Simulation summary

## GeHf2C3 in P3m1
DFT-PBEsol results
ΔHf: 0.0 eV atom⁻¹

## CaCdPH in P63mc
MS-B86bl results
hole effective mass mh* harmonically averaged over directions: 0.600 m₀

## GaCl₂I in C2/m
CAM-B3LYP results
calculated smallest direct gap: 6.960 eV

## Ti₄C₂SnP in P6̄m2
DFT-r2SCAN results
ΔHf: -1.0 eV atom⁻¹

## CsKBrI in R3m, -1% uniaxial strain along [0001]
DFT-HSE06 results
calculated smallest direct gap: 4.811 eV

## GeSi₂ in Imma, 2 GPa
DFT-PBEsol results
frequency of the lowest Γ-point optical mode (negative values denote imaginary frequencies): 94.39 cm-1
orientation-averaged phonon thermal conductivity at 300 K: 44.25 W m⁻¹ K⁻¹
average lattice thermal conductivity of the isotopically pure crystal at 300 K: 49.07 W m⁻¹ K⁻¹

## TlHCl in I4/mmm
WC results
remark: without LO-TO splitting
highest phonon wavenumber at q = 0 (without LO–TO splitting): 4191 cm-1

## SnPb5SiC in I-4
DFT-r2SCAN results
near-Fermi-level density of states (DOS, window half-width ≈ 0.4 eV): 0.239 states/eV per atom
highest Γ-point phonon frequency of the simulation cell: 432.8 cm-1

## GaSb₆P₂As₅ in R3m
DFT-HSE06 results
calculated E_gap: 0.0 eV

## ScPb in P2₁/m
DFT-PBEsol results
near-Fermi-level density of states (DOS, window half-width ≈ 0.4 eV): 0.645 states/eV per atom

## RbSnH in P21/m
DFT-PBEsol results
hole effective mass mh* harmonically averaged over directions: 0.636 m₀
G_VRH: 8.08 GPa
Hill Young's modulus EH: 20.41 GPa
Poisson's ratio (Voigt–Reuss–Hill average): 0.263
longitudinal sound velocity vl (polycrystalline): 2.541 km/s

## HfTiSe2Te2 in P2/m
r2SCAN+D3(BJ) results
remark: without LO-TO splitting
highest phonon wavenumber at q = 0 (without LO–TO splitting): 252 cm-1

## Mg₂YSi₂ in I4/mmm
DFT-r2SCAN results
ΔHf: -0.4 eV atom⁻¹

## YZr₂Au in P4mm
SCAN results
cell volume per atom: 23 Å3/atom

## Pb₃S₂BrCl in Cm
PET-OMat-S (machine-learned potential) results
frequency of the lowest Γ-point optical mode (negative values denote imaginary frequencies): 33.38 cm-1

## AlB₃P₂Sb₂ in Cmm2, 12 GPa
DFT (LDA) results
remark: without LO-TO splitting
highest phonon wavenumber at q = 0 (without LO–TO splitting): 702 cm-1

## Zr₆Al₂GaN₃ in C2/m
AM05 results
near-Fermi-level density of states (DOS, window half-width ≈ 0.4 eV): 0.376 states/eV per atom

## VGeAs in I4mm
GW (G0W0@PBEsol) results
calculated E_gap: 0.0 eV

## AlCo3Pt2 in P2/m
AM05 results
magnetization M: 0.7 μB/atom

## GaAlAsSb in Pmm2, biaxial ε∥ = -0.8%, (001) plane
PBEsol on HSE06 bands + spin-orbit coupling results
directionally averaged electron mobility at 300 K: 2085 cm²/(V s)
mean electron mobility in the plane of strain at 300 K: 1872 cm²/(V s)
μe at 300 K (⊥ strained plane): 2510 cm²/(V s)
isotropically averaged hole mobility (T = 300 K): 858.0 cm²/(V s)
in-plane averaged hole mobility μh (strained plane, T = 300 K): 984.0 cm²/(V s)
hole mobility perpendicular to the strained plane at 300 K: 606.1 cm²/(V s)

## Ti₂VSi₃ in Amm2, 12 GPa
DFT-r2SCAN results
near-Fermi-level density of states (DOS, window half-width ≈ 0.2 eV): 0.517 states/eV per atom

## Hf₂CSe in R3m
MACE-MPA-0 (machine-learned potential) results
elastic constant C44: 97.65 GPa
Poisson's ratio (Voigt–Reuss–Hill average): 0.256
longitudinal sound velocity vl (polycrystalline): 5.077 km/s
transverse sound velocity vt of the polycrystalline aggregate: 2.907 km/s
elastic Debye temperature θD: 382.2 K

## NiAs-type AuSn
DFT-r2SCAN results
near-Fermi-level density of states (DOS, window half-width ≈ 0.2 eV): 0.311 states/eV per atom
⟨vF⟩: 11.87 10⁵ m/s
isotropically averaged Drude plasma energy: 7.477 eV
Drude ħω_p (ab-plane component): 7.684 eV
Drude plasma energy ħω_p along the c axis: 7.044 eV
orientation-averaged ρλ product: 11.00 10⁻¹⁶ Ω m²

## HfNbV2N4 in P3m1
DFT-PBEsol results
ΔHf: -1.3 eV atom⁻¹

## PdGeTe in F4̄3m
DFT-PBEsol results
calculated E_gap: 0.0 eV

## Mg₂Pt₃Zn₃ in Amm2
DFT-HSE06 results
near-Fermi-level density of states (DOS, window half-width ≈ 0.2 eV): 0.195 states/eV per atom

## InAl₂P₂Sb in Imm2
DFT-r2SCAN results
hole effective mass mh* harmonically averaged over directions: 0.397 m₀

## Cs2InBiCl6 in Fm-3m
WC results
frequency of the lowest Γ-point optical mode (negative values denote imaginary frequencies): -38.87 cm-1

## Te₄Bi₃AsSe₂ in Cm
r2SCAN+D4+SOC results
remark: doubtful: the gap is so narrow that the bands may be crossed or inverted
calculated E_gap: 0.1 eV

## Mn₂CoNi₉ in P3̄m1
MACE-MPA-0 (machine-learned potential) results
G_VRH: 99.40 GPa
Hill Young's modulus EH: 255.4 GPa
elastic constant C11: 350.1 GPa
elastic constant C12: 132.6 GPa
elastic constant C13: 111.7 GPa
elastic constant C33: 367.8 GPa

## Cd₅HgSe₄Te₂ in P3m1
PET-OMat-S (machine-learned potential) results
remark: without LO-TO splitting
highest phonon wavenumber at q = 0 (without LO–TO splitting): 179 cm-1

## Ti₃CO₈ in P1
DFT-PBEsol results
frequency of the lowest Γ-point optical mode (negative values denote imaginary frequencies): 30.07 cm-1
mean electronic dielectric constant ε∞: 3.032
polarization-averaged long-wavelength refractive index: 1.741